Calculated properties

* Eu2RhH6 in Fm-3m, (111) surface: r²SCAN γ_surf 0.6 J/m2
* SnSbTe₃(0 0 1) slab in P2₁/m: r2SCAN+rVV10 γ_surf 0.2 J/m2
* CaAg₁₀Zn₂(1 1 1) slab in Fmmm: r²SCAN γ_surf 0.9 J/m2
* CdGeO3 ilmenite in R-3, (11-23) surface: r²SCAN γ_surf 0.9 J/m2
* Li₂ZrTeO₆(01-15) slab in R3: r²SCAN γ_surf 1.4 J/m2
* chalcopyrite ZnSiSb₂(1 0 1) slab: r2SCAN+rVV10 γ_surf 0.7 J/m2
* Nd3N2 in P-3m1, (10-11) surface: r²SCAN γ_surf 1.0 J/m2
* Hf3MoZn2 in P-3m1, (10-13) surface: r²SCAN γ_surf 2.2 J/m2
* As4S4 in C2/c, (10-2) surface: r2SCAN+rVV10 γ_surf 0.2 J/m2
* BaZnGeSe4 in Ama2, (110) surface: r²SCAN γ_surf 0.3 J/m2
* Sm3TiSb5 in P63/mcm, (11-20) surface: GGA-PBEsol γ_surf 0.8 J/m2
* La4GeTe3 in I4/mmm, (001) surface: r²SCAN γ_surf 0.5 J/m2
* Gd(CN₂)F(0 1 0) slab in Cmcm: r²SCAN γ_surf 0.6 J/m2
* BiCrTeO₆(0001) slab in P-31c: r²SCAN (remark: may be polar) γ_surf 1.5 J/m2
* Na₄TiO₄(1 0 1) slab in P-1: r²SCAN γ_surf 0.6 J/m2
* PbY2Si2Se8 in Cc, (100) surface: r2SCAN+rVV10 γ_surf 0.4 J/m2